DFT results

crystal	symmetry	theory	remark	mixing enthalpy with respect to Pbam Cs₂PdTe₂ and Pbam Cs₂PdSe₂ [meV per atom]
Cs₄Pd₂TeSe₃	#6	PBEsol	doubtful: the cell and its end members may not have kept one structure	7.374
Cs₄Pd₂Te₃Se	#6	PBEsol	doubtful: the cell and its end members may not have kept one structure	5.849